Computed values

1. sapphire (Al$_2$O$_3$), substitutional germanium impurity at the aluminum site ($\mathrm{Ge_{Al}}$), charge -2, spin 1/2, about C3 symmetry, nucleus: Ge with 3 O at 2.05 Å, part of the defect and with the most spin: PBEsol on HSE06 geometries (remark: this charge is never the stable one) germanium-73 quadrupole coupling constant (QCC) 136 MHz, site spin magnetisation (Voronoi-cell integration) 0.515 electrons